Computed values

* LiBaP (P4/nmm, #129): PBEsol bulk modulus 40 GPa
* Sr2AuSb (P4/mmm): PBEsol bulk modulus 42 GPa
* Ag9Li (P4/mmm): PET-OMat-S (machine-learned potential) bulk modulus 71 GPa
* Mg₂Ga₃ (R3̄m, #166): PET-OMat-S (machine-learned potential) bulk modulus 39 GPa